* Ir5Fe (010) in Cm, monoclinic, 5.4 Å film: r²SCAN average nearest-neighbor distance 2.546 Å, vertical distance between the film's topmost and bottommost nuclei 3.863 Å, shortest nearest-neighbor distance 2.517 Å
* InGa5P4As2 in C222, neutral Ga vacancy (site 2 of 3), 24-atom cell, from the pure elements: HSE (remark: doubtful: it includes the strain energy of another functional's geometry) E_form 4.7 eV
* TiZrHf2Te8 in C2/m, monoclinic, two-dimensional crystal, 1 layer: r²SCAN+D3(BJ) electronic density of states near the Fermi level (within about 0.2 eV) 0.274 states/eV per atom
* V7Si in I4/mmm, (100) surface, 10.5 Å film: BEEF-vdW electronic density of states near the Fermi level (within about 0.2 eV) 1.353 states/eV per atom